Q: What does DFT (r2SCAN) give for a neutral Sn vacancy (6-fold site) in rhombohedral Co3Sn4 (R-3m) (Sn-rich limit, 28-atom supercell)?
A: The E_form is 2.0 eV.

Task: estimate the rev-vdW-DF2 result for a 2D sheet of simple hexagonal graphite (carbon) (layer number N = 1).
Answer: cleavage energy 0.3 J m⁻²

Task: estimate the PET-OMAD-S (machine-learned potential) result for a neutral S vacancy in hexagonal InN2STi4 (P-6m2) (relative to the pure elements, supercell of 32 atoms).
Answer: E_form 3.0 eV

Q: What does DFT (r2SCAN) give for monoclinic Al3AsGaP3 (Cm)?
A: The lattice constant a is 12.95 angstrom, the cell length b is 3.905 angstrom and the cell length c is 6.763 angstrom.